DFT results

[RPBE] S substituting for Si at the Σ11 (113)[1-10] symmetric tilt grain boundary in fluorite CoSi2, solute coverage 1.07 atoms/nm² (remark: not checked against measurements): segregation energy at the most favourable site relative to the corresponding bulk CoSi2 site, negative if bound = -0.36 eV